Calculated properties

Compound  Symmetry  System  expt.  Functional  Result
tetragonal KFe<sub>2</sub>OF<sub>5</sub>  P4/mmm, #123  transition: Néel  -  r2SCAN linear response  Curie-Weiss temperature from linear response -1075 K; width of the magnon spectrum calculated by linear response 115 meV; spin-wave speed c from linear-response exchange parameters 32.2 km s⁻¹
orthorhombic CoPd<sub>2</sub>  Immm, #71  transition: Curie  -  r2SCAN linear response  Curie-Weiss temperature from linear response 1034 K; width of the magnon spectrum calculated by linear response 264 meV; magnon stiffness (linear response) 704 meV Å²
triclinic MoCl<sub>4</sub>  P-1, #2  -  MoCl4 (phase not stated): Curie-Weiss temperature = -34 K  r2SCAN linear response  Curie-Weiss temperature from linear response -71 K
orthorhombic MnSI  Pmmn, #59  transition: Curie  -  PBE linear response  Curie-Weiss temperature from linear response 182 K
orthorhombic SrMnP<sub>2</sub>  Amm2, #38  transition: Néel  -  r2SCAN linear response  Curie-Weiss temperature from linear response -3024 K
Cs2NaWCl6  Fm-3m  transition: Néel  -  r2SCAN linear response  Curie-Weiss temperature from linear response -41 K; width of the magnon spectrum calculated by linear response 5 meV; spin-wave speed c from linear-response exchange parameters 3.7 km s⁻¹
rhombohedral Li<sub>3</sub>Ni<sub>2</sub>Ga<sub>3</sub>O<sub>8</sub>  R-3m, #166  transition: Curie  -  r2SCAN linear response  Curie-Weiss temperature from linear response -630 K; width of the magnon spectrum calculated by linear response 184 meV
rhombohedral La<sub>2</sub>NiMnO<sub>6</sub>  R-3, #148  transition: Curie  La2NiMnO6 (double perovskite): Curie-Weiss temperature = 274 K (ceramic, Curie-Weiss fit)  PBE+U linear response  Curie-Weiss temperature from linear response 392 K; width of the magnon spectrum calculated by linear response 223 meV; magnon stiffness (linear response) 191 meV Å²